DFT results

At the r2SCAN+rVV10+SOC level, Sc_Ta in Ta3W2Mo3 intermetallic (R-3m) (1 in 12) shows an electronic density of states near the Fermi level (within about 0.4 eV) of 0.617 states/eV per atom.
According to SOGGA11, a neutral Ta vacancy (8-fold site) in Ta2Ru3IrAl2 (P4mm) (32-atom cell) has an electronic density of states near the Fermi level (within about 0.4 eV) of 0.447 states/eV per atom.
At the PBEsol level, a neutral Ti vacancy (next to 6 Ga, 2 Ti and 4 Zn) in Ti5Zn2Ga5 (C2/m) (36-atom cell) shows an electronic density of states near the Fermi level (within about 0.4 eV) of 0.661 states/eV per atom.
At the r2SCAN+SOC level, Sb_Ge (next to 2 Ge and 2 Sn) in Sn5Ge5Si2 (Pm) (1 in 10) shows an electronic density of states near the Fermi level (within about 0.4 eV) of 0.175 states/eV per atom.
At the HSE06 level, neutral N_i in ordered Mn5Ge1.5Si1.5 (P-62m) (32-atom cell) shows an electronic density of states near the Fermi level (within about 0.4 eV) of 0.309 states/eV per atom, a spin polarization around the Fermi energy of -33.76 %, a total spin moment m_s of the cell of 62.9 μ_B and a maximum local spin moment of 3.689 μ_B.
At the PBEsol level, Sr6Ga9Al13Zn2 (C222) (far pair) shows an electronic density of states near the Fermi level (within about 0.4 eV) of 0.255 states/eV per atom and a pair interaction energy (negative = attractive) of 0.054 eV.
At the LDA level, the palladium platinum germanide PdPtGe (P31m) shows an electronic density of states near the Fermi level (within about 0.4 eV) of 0.239 states/eV per atom.
At the r²SCAN level, Mn_Cu in CoCuSn4 intermetallic (P4/mmm) (1 in 4) (remark: doubtful) shows an electronic density of states near the Fermi level (within about 0.4 eV) of 0.417 states/eV per atom, a spin polarization around the Fermi energy of -3.02 %, a total spin moment m_s of the cell of 0.863 μ_B and a maximum local spin moment of 3.449 μ_B.